Crystal & Theory & ΔE$_{f}$ [eV atom⁻¹] \\
\hline
L12 InAg$_{3}$ & GGA-PBEsol & -0.06 \\